| Formula | Space group | Case | Theory | Remark | Result |
|---|---|---|---|---|---|
| ordered In0.75Al0.25As | P-43m | Zn interstitial defect (Zn_{i}), an ordered alloy | r²SCAN+rVV10 | - | Bader charge of the Zn atom (defect charge +2) 0.62 e |
| bare Cu(111) | - | O atom (in MoO2; bonded to Mo, and to Cu of the surface) of the adsorbed product of the step MoO2Cl* → MoO2* + Cl* (earlier: MoO2Cl2 dissociates at its bond to Cl), coverage 1.14 per nm² | r²SCAN on r²SCAN+rVV10 geometries | the product may have lower forms | Bader charge of O (ground state) -0.93 e; Bader charge of O (with the core hole, counting its charge) -0.67 e; adsorbate's gain of Bader electrons with the core hole (which overstates the charge transfer) 0.88 |
| V_O-2H complex in a-InGaZnO with In:Ga:Zn = 1:4:1 | - | - | DD-PBE0 | a learned potential made the glass; not checked against measurements | standard deviation over sites of the transition level (+2/0) 0.33 eV; standard deviation over sites of the transition level (+2/0, after any downhill hop at each charge) 0.26 eV |
| a-In-Zn-O (cation ratio In:Zn = 2:1) | - | In atom (bonded to 5 O; 3.27 Å from the defect) at interstitial H (charge +1; as a hydroxyl; nearest metals In at 2.4 Å, In at 2.7 Å, In at 2.8 Å, In at 2.9 Å and In at 3.3 Å) | r2SCAN | such values missed their lab check, which had only other elements; a learned potential made the glass | quadrupole coupling C_Q of ¹¹⁵In -96 MHz; field-gradient asymmetry η 0.81 |
| gaseous Zr(OMe)4(thf) | - | thf: tetrahydrofuran | PBE0-D3(BJ) | - | dipole moment 2.34 D; HOMO energy -7.14 eV; theoretical HOMO-LUMO gap 6.87 eV; zero-point energy 745.9 kJ/mol; standard entropy at 298 K 661 J/(mol K); harmonic wavenumber of the strongest infrared band 1206 cm-1 |
| Rh | Fm-3m | in tension along [111], other stresses relaxed | r2SCAN | run without spin, though a magnetic state lies lower at the highest stress; past the first instability in r2SCAN | strain energy (at 25% tensile strain) 621.0 meV/atom |
| polar Pca2₁ phase of HfO2 with 6.25 cat.% Ce | - | stress-free, one quasi-random Hf30Ce2O64 cell, single domain, axis 1 the long one and 3 along the polarization as counted from fluorite | PBEsol | not checked against measurements | elastic constant C11 377 GPa; elastic constant C22 390 GPa; elastic constant C33 380 GPa; elastic constant C23 133 GPa; elastic constant C13 119 GPa; elastic constant C12 152 GPa |
| splitting of chemisorbed CH2CC into adsorbed CHCC and a hydrogen adatom on Si-terminated TaSi2(10-12) | - | - | harmonic transition-state theory on optB88-vdW//rev-vdW-DF2 | the same calculation in rev-vdW-DF2 missed its lab check on barriers | log10 of the forward rate constant in s⁻¹ (200 °C) 6.4; log10 of the forward rate constant in s⁻¹ (300 °C) 7.5; log10 of the forward rate constant in s⁻¹ (400 °C) 8.4 |